Simulation summary

Crystal, Case, Functional, Remark, "Formation energy (against HI(g), SiH4(g) and H2(g)) [eV]"
SiHI2_ad on the NiSi(111) facet terminated by both Ni and Si and already bearing CO at a surface density of 8.6 nm⁻², supercell area of 1.16 nm², RPBE//rev-vdW-DF2, "the same calculation in rev-vdW-DF2 missed its lab check on clean surfaces; the layer rearranges into a higher form than its reference, and a lower one may exist", 0.61